Compound; Symmetry; Case; Method; Result; experiment
Ba2BiF8; Imm2; -; DFT (r2SCAN); cell volume per atom 15.3 Å³ per atom; -
ScRuIrGa intermetallic; #47; Ir-193 Moessbauer spectrometry; DFT (r2SCAN); "Ir quadrupole splitting 2.75 mm/s; principal EFG component Vzz at the Ir site 15.4 ×10²¹ V/m²; electric field gradient asymmetry η at the iridium nucleus 1"; -
ScTiAu6 intermetallic; #25; -; r2SCAN+SOC; μ_orb of Sc (spins ∥ a) 0.005 μ_B; -
barium nickel oxide Ba3NiO4; #148; -; r2SCAN+U shifted to the HSE06 gap; "n(E ⊥ c) at 589 nm 2.03; RI at 589 nm (along c) 1.97"; -
Fe3Al; R-3m; -; r2SCAN+SOC; "magnetocrystalline anisotropy energy per unit volume -0.21 MJ/m³; MAE -0.022 meV per magnetic atom"; Fe3Al (phase not stated): magnetic anisotropy constant 0.004 MJ/m³ (quenched, disordered, 13.9 wt% Al)
indium tin oxide InSnO2; #166; -; DFT (r2SCAN); VLT (10 nm film) 64 %; -
Ba2Sr3Ga2 intermetallic; #12; -; DFT (r2SCAN); "principal EFG component Vzz at the Ba site -8.31 ×10²¹ V/m²; electric field gradient asymmetry η at the barium nucleus 0.17; magnitude of the Ba quadrupole coupling constant 47.4 MHz; highest ν_NQR(Ba) 23.8 MHz; principal EFG component Vzz at the Ga site 6.43 ×10²¹ V/m²; electric field gradient asymmetry η at the gallium nucleus 0.36"; -
Cs2ReCl6; Fm-3m; -; r2SCAN+SOC; "Re orbital moment for magnetization along the c axis -0.111 μ_B; Cl orbital moment for magnetization along the c axis 0.010 μ_B; orbital moment μL of Re with magnetisation parallel to [110] -0.114 μ_B; orbital moment μL of Cl with magnetisation parallel to [110] 0.010 μ_B"; -
calcium yttrium sulfide CaY2S4; #62; -; r2SCAN+SOC; "intrinsic Saa(900 K) -738 uV/K; intrinsic Seebeck coefficient along the b axis at 900 K -940 uV/K; thermopower S (undoped, c direction, 900 K) 430 uV/K"; -
Zn2GaPN4; I-4; interstitial Ga; r2SCAN with HSE06 band edges; unpaired electron count at charge -1 0.00; -
barium strontium niobium oxide Ba3Sr3NbO8; #166; -; DFT (r2SCAN); "principal EFG component Vzz at the Ba site -18.3 ×10²¹ V/m²; electric field gradient asymmetry η at the barium nucleus 0.71; magnitude of the Ba quadrupole coupling constant 104 MHz; highest ν_NQR(Ba) 56.5 MHz; principal EFG component Vzz at the Sr site 9.50 ×10²¹ V/m²; electric field gradient asymmetry η at the strontium nucleus 0.13"; -
sodium gold germanide NaAu3Ge; #205; Au-197 Moessbauer spectrometry; DFT (r2SCAN); "Au quadrupole splitting -1.99 mm/s; principal EFG component Vzz at the Au site -18.4 ×10²¹ V/m²; electric field gradient asymmetry η at the gold nucleus 0.36"; -
FeNi2Rh5; I4/mmm; -; r2SCAN+SOC; "Fe orbital moment for magnetization along the c axis 0.055 μ_B; μ_orb of Fe (spins ∥ a) 0.059 μ_B"; -
Y10Ge3Sb3; #189; -; DFT (r2SCAN); number of electrons per f.u. not assigned to any atom 0.46; -
Zr2Co3Ni; R-3m; -; r2SCAN+SOC; "Zr orbital moment for magnetization along the c axis -0.009 μ_B; μ_orb of Zr (spins ∥ a) -0.018 μ_B; μ_orb of Ni (spins ∥ a) 0.018 μ_B"; -
VCo6Si; P4/mmm; -; DFT (r2SCAN); "slope of ln(magnetic moment) vs. ln(volume) 3.05; bulk modulus under hydrostatic loading 131 GPa"; -
sodium palladium hydride Na2PdH4; #139; holes; HSE06+SOC; "thermopower S with 1e+18 carriers/cm³ at 900 K 833 uV/K; thermopower S with 1e+19 carriers/cm³ at 900 K 634 uV/K; thermopower S with 1e+20 carriers/cm³ at 900 K 436 uV/K; thermopower S with 1e+21 carriers/cm³ at 900 K 242 uV/K"; -
cobalt osmium fluoride CoOs2F12; #2; Os-189 Moessbauer spectrometry; r2SCAN+rVV10; "Mössbauer quadrupole coupling of osmium -0.21 mm/s; principal EFG component Vzz at the Os site -0.30 ×10²¹ V/m²; electric field gradient asymmetry η at the osmium nucleus 0.70"; -
silver bismuth neptunium sulfide Ag3Bi3NpS8; #166; -; r2SCAN shifted to the HSE06 gap; "computed energy difference ΔE (absorption onset minus band gap) 1.11 eV; lowest photon energy with direct absorption coefficient α_dir ≥ 10 μm⁻¹ 2.73 eV; α_dir(589 nm) 0.79 per μm; ideal PCE at 0.5 μm absorber thickness (direct transitions only) 10.5 %"; -
strontium lanthanum gold selenide SrLaAuSe3; #62; -; r2SCAN+rVV10; electric field gradient asymmetry η at the lanthanum nucleus 0.10; -
aluminum vanadium tungsten oxide AlVWO6; #163; -; r2SCAN+SOC; "magnetocrystalline anisotropy energy per unit volume 0.017 MJ/m³; MAE 0.0099 meV per magnetic atom"; -
lanthanum cobalt iridium phosphide La2CoIr3P4; #115; -; r2SCAN+SOC; "magnetocrystalline anisotropy energy per unit volume 1.09 MJ/m³; MAE 1.1 meV per magnetic atom"; -
Co2RhIr; I-4m2; -; DFT (r2SCAN); "principal EFG component Vzz at the Rh site -0.53 ×10²¹ V/m²; principal EFG component Vzz at the Ir site -2.34 ×10²¹ V/m²; electric field gradient asymmetry η at the iridium nucleus 0.00; magnitude of the Ir quadrupole coupling constant 46.2 MHz; highest ν_NQR(Ir) 23.1 MHz"; -
thallium iron gold chloride TlFe2AuCl8; #2; -; r2SCAN+U+rVV10; "abs(m_spin) on Fe (SOC) 3.86 μ_B; abs(m_spin) on Cl (SOC) 0.14 μ_B"; -